First-principles data

InGaZnO<sub>4</sub> (amorphous, low density, 5.53 g/cm³), Ga atom (bonded to 4 O at 1.83 to 1.88 Å), melt-quench model no. 3, without defects by HSE06 on r²SCAN geometries (remark: such values missed their lab check; a learned potential made the glass; the sign means little, as η is near 1) => quadrupole coupling C_Q of ⁷¹Ga 12.7 MHz
amorphous oxide of In and Ga in the atomic ratio 1:1, Ga atom (bonded to 6 O; 3.94 Å from the defect) at an O vacancy holding one H (charge +1; as H on metal; the missing O was bonded to 3 In and 1 Ga; nearest metals Ga at 1.9 Å, In at 2.2 Å, In at 2.5 Å, In at 2.8 Å and In at 3.2 Å) by r2SCAN (remark: such values missed their lab check; a learned potential made the glass) => quadrupole coupling C_Q of ⁷¹Ga -15.0 MHz, field-gradient asymmetry η 0.56
amorphous In-Ga-Zn-O (In:Ga:Zn = 1:3:2), Ga atom (with a share of the trapped electrons; neighbours O at 1.88, 1.90 and 1.94 Å; nearest metal Ga at 2.51 Å; 1.44 Å from the defect) at an O vacancy (charge 0; the missing O was bonded to 1 In and 3 Ga; nearest metals Ga at 1.4 Å, Ga at 1.5 Å, Ga at 2.4 Å, In at 2.4 Å and Ga at 3.2 Å) by HSE06 on r²SCAN geometries (remark: such values missed their lab check; a learned potential made the glass) => quadrupole coupling C_Q of ⁷¹Ga 21.6 MHz, field-gradient asymmetry η 0.06
Ga<sub>2</sub>O<sub>3</sub> in the amorphous phase, Ga atom (bonded to 5 O at 1.86 to 2.04 Å), melt-quench model no. 4, without defects by HSE06 on r²SCAN geometries (remark: such values missed their lab check; a learned potential made the glass) => quadrupole coupling C_Q of ⁷¹Ga -17.5 MHz
amorphous In-Ga-Zn-O (In:Ga:Zn = 2:2:1), Ga atom (bonded to 5 O; 2.50 Å from the defect) at interstitial H (charge +1; as a hydroxyl; nearest metals Ga at 2.3 Å, Ga at 2.5 Å, Ga at 2.6 Å, In at 2.7 Å and In at 3.5 Å) by r2SCAN (remark: such values missed their lab check; a learned potential made the glass; includes a lasting rearrangement of the glass) => quadrupole coupling C_Q of ⁷¹Ga -21.8 MHz, field-gradient asymmetry η 0.47
amorphous In-Ga-Zn-O (In:Ga:Zn = 1:1:2), Ga atom (bonded to 4 O at 1.80 to 1.89 Å), melt-quench model no. 5, without defects by HSE06 on r²SCAN geometries (remark: such values missed their lab check; a learned potential made the glass; the sign means little, as η is near 1) => quadrupole coupling C_Q of ⁷¹Ga -15.5 MHz
amorphous In-Ga-Zn-O (In:Ga:Zn = 4:1:1), Ga atom (bonded to 4 O; 3.84 Å from the defect) at an O vacancy holding one H (charge +1; as H on metal; the missing O was bonded to 3 In and 1 Zn; nearest metals In at 2.0 Å, In at 2.2 Å, Zn at 2.3 Å, In at 2.4 Å and Zn at 3.2 Å) by LAK on r²SCAN geometries (remark: such values missed their lab check; a learned potential made the glass) => quadrupole coupling C_Q of ⁷¹Ga -24.0 MHz
amorphous In-Ga-Zn oxide (In:Ga:Zn = 3:1:2), Ga atom (bonded to 4 O; 3.77 Å from the defect) at interstitial H (charge +1; as a hydroxyl; nearest metals Zn at 2.3 Å, Zn at 2.3 Å, In at 2.6 Å, In at 2.9 Å and In at 3.0 Å) by LAK on r²SCAN geometries (remark: such values missed their lab check; a learned potential made the glass; the sign means little, as η is near 1) => quadrupole coupling C_Q of ⁷¹Ga 14.1 MHz